crystal; symmetry; system; theory; result
SrCa3S4; P4/mmm; uniaxial strain ε = -0.75% along [110]; DFT-PBEsol; "strain energy per atom 0.542 meV atom⁻¹; σ_uniaxial (tensile > 0) -0.999 GPa"
Cu4Cd2SiGeS8; Pm; -; PET-OMat-S (machine-learned potential); bulk modulus B 70 GPa